Simulation summary

formula & system & method & remark & result \\
\hline
dissociation of adsorbed CH3CH into adsorbed CH2CH and H on Si/Ti-terminated C54 TiSi2(131) (a < b < c setting) & - & rev-vdW-DF2 & - & length of the breaking C-H bond in the transition state 1.79 Å; absolute value of the transition-state imaginary frequency, frozen slab 840 cm-1; q_ads(TS), net Bader charge -1.40 e; ZPE(TS) − ZPE(reactant state) -0.14 eV \\
splitting of cyclo[CH2CH2CH2CHCHCH] into cyclohexa-1,3-diene and atomic hydrogen on platinum (111) (all species adsorbed) & chd: 1,3-cyclohexadiene & rev-vdW-DF2 & - & length of the breaking C-H bond in the transition state 1.50 Å; absolute value of the transition-state imaginary frequency, frozen slab 769 cm-1; q_ads(TS), net Bader charge 0.28 e; ZPE(TS) − ZPE(reactant state) -0.14 eV \\
conversion of surface-bound cyclo[CH(O)CHCHCHCH] to cyclo[CCHCH(O)CHCH] by O adatoms, with OH* as co-product, on Ir(100) & - & rev-vdW-DF2 & the barrier may be too low, as DFT didn't follow the whole path & length of the breaking C-H bond in the transition state 1.64 Å; d(H–O) at the transition state for the incipient bond 1.05 Å; absolute value of the transition-state imaginary frequency, frozen slab 133 cm-1; q_ads(TS), net Bader charge -1.13 e; ZPE(TS) − ZPE(reactant state) -0.11 eV \\
CH3CCHCCH3* → CH3CCHCCH2* + H* on Al/Cu-terminated θ-CuAl2(101) & - & rev-vdW-DF2 & - & length of the breaking C-H bond in the transition state 1.69 Å; absolute value of the transition-state imaginary frequency, frozen slab 983 cm-1; q_ads(TS), net Bader charge -2.00 e; ZPE(TS) − ZPE(reactant state) -0.14 eV \\
reaction Ru(Me-amd)2(CO)2* → Ru(CH3NC(CH3)NCH2)(Me-amd)(CO)2* + H* on Ru(10-15) precovered with 11.8 H per nm² & 1.69 nm² cell, Me-amd: N,N'-dimethylacetamidinate & rev-vdW-DF2 & - & length of the breaking C-H bond in the transition state 1.52 Å; absolute value of the transition-state imaginary frequency, frozen slab 894 cm-1; q_ads(TS), net Bader charge -1.01 e; ZPE(TS) − ZPE(reactant state) -0.18 eV \\
reaction Zr(CH3CH(CH2)CH3)Cp2Cl* → Zr(CH3C(CH2)CH3)Cp2Cl* + H* on Al-terminated D023-ZrAl3(110) & - & rev-vdW-DF2 & - & length of the breaking C-H bond in the transition state 1.95 Å; absolute value of the transition-state imaginary frequency, frozen slab 248 cm-1; q_ads(TS), net Bader charge -0.77 e; ZPE(TS) − ZPE(reactant state) -0.18 eV \\
reaction Rh(C2H4)2(acac)* → Rh(CH3C(O)CHC(CH2)O)(C2H4)2* + H* on Rh(111) precovered with 10.2 Si per nm² & 1.57 nm² cell, acac: acetylacetonate & rev-vdW-DF2 & the surface itself rearranges & length of the breaking C-H bond in the transition state 1.87 Å; absolute value of the transition-state imaginary frequency, frozen slab 408 cm-1; q_ads(TS), net Bader charge -2.70 e; ZPE(TS) − ZPE(reactant state) -0.18 eV \\
CH2CHCH* dissociating to CHCHCH* + H* on Al/Cu-terminated η2-CuAl(001) (b < c < a) & - & rev-vdW-DF2 & - & length of the breaking C-H bond in the transition state 1.73 Å; absolute value of the transition-state imaginary frequency, frozen slab 501 cm-1; q_ads(TS), net Bader charge -1.99 e; ZPE(TS) − ZPE(reactant state) -0.18 eV \\
CH2CH(ads) → CH2C(ads) + H(ads) on Al-terminated Ni2Al3(10-11) & - & rev-vdW-DF2 & - & length of the breaking C-H bond in the transition state 1.74 Å; absolute value of the transition-state imaginary frequency, frozen slab 849 cm-1; q_ads(TS), net Bader charge -2.48 e; ZPE(TS) − ZPE(reactant state) -0.11 eV \\